Simulation summary

CoLiC2O6 (space group R-3) by PET-OMat-S (machine-learned potential) -> mean atomic volume 8.9 Å^3/atom
Os4O5 (osmium oxide) (space group Cmcm) by DFT-PBEsol -> mean density of states in a window of roughly ±0.4 eV centred on EF 0.599 states/eV per atom, VRH shear modulus G 75.40 GPa, Young's modulus (Voigt–Reuss–Hill average) 201.5 GPa, Poisson's ratio (Voigt–Reuss–Hill average) 0.336, longitudinal sound speed in the polycrystalline material 4.852 km s⁻¹, shear sound speed (polycrystalline) 2.412 km s⁻¹